DFT results

## LaTiPd$_{2}$ (P4/mmm), with the lattice vectors of LaScPd$_{2}$
LDA results
remark: doubtful
mean Fermi velocity: 2.940 10⁵ m/s

## AuCa (Cmcm)
LDA results
remark: doubtful
mean Fermi velocity: 5.075 10⁵ m/s

## CaLa$_{2}$Zn (P4/mmm)
PBEsol results
remark: doubtful
mean Fermi velocity: 2.453 10⁵ m/s

## In2Se (P-3m1), on the lattice of In2Te
WC results
remark: doubtful
mean Fermi velocity: 4.991 10⁵ m/s

## V$_{2}$MoRu (Fm$\bar{3}$m)
SG4 results
remark: doubtful
mean Fermi velocity: 3.173 10⁵ m/s

## YRhC2 (Amm2), -2% uniaxial strain along [010]
LDA results
remark: doubtful
mean Fermi velocity: 3.483 10⁵ m/s

## TiBiS$_{2}$ (P$\bar{6}$m2), strained +3.6% in shear between [11$\bar{2}$0] and [0001]
WC results
remark: doubtful
mean Fermi velocity: 3.940 10⁵ m/s

## Hf$_{2}$ZnCd (P4/mmm)
SCAN results
mean Fermi velocity: 4.009 10⁵ m/s

## NiAs-type TiSe, (11$\bar{2}$0) in-plane biaxial strain of -2%
r2SCAN results
remark: doubtful
mean Fermi velocity: 2.403 10⁵ m/s

## VNi$_{3}$ (I4/mmm), with the lattice vectors of TaNi$_{3}$
PBEsol results
mean Fermi velocity: 2.472 10⁵ m/s
largest spin moment on one atom: 0.000 μB
Drude plasma energy (mean over directions): 3.577 eV
Drude plasma energy (in the basal plane): 3.612 eV
Drude plasma energy (along c): 3.506 eV
resistivity times mean free path, ρλ (mean over directions): 12.65 10⁻¹⁶ Ω m²

## Ta2WTi (Fm-3m)
OFR2 results
remark: doubtful
mean Fermi velocity: 4.563 10⁵ m/s

## ZrSe (P6$_{3}$/mmc)
optB88-vdW results
remark: doubtful
mean Fermi velocity: 3.578 10⁵ m/s